amorphous MoO3 surface (4.1 OH nm⁻²) representing the native oxide on Mo relative to the amorphous HfO2 surface (6.7 OH nm⁻²), initial uptake of MoO2Cl2 after the inhibitor butylphosphonic acid (100 Pa; a full layer wherever it stays), precursor at 10 Pa by transition-state theory on rev-vdW-DF2//r²SCAN+rVV10 (no better than guessing on published processes) (remark: this method missed its lab check on sticking probabilities; first steps on ideal surfaces, not a film's selectivity; one patch of a glass that a learned potential made; this approach missed its lab check on selectivity; uptake on HfO2 is rough; uptake on oxidised Mo is rough) => log₁₀(r(oxidised Mo)/r(HfO2)), T = 250 °C 2.5, log₁₀(r(oxidised Mo)/r(HfO2)), T = 400 °C 1.8, log₁₀(r(oxidised Mo)/r(HfO2)), T = 550 °C 1.4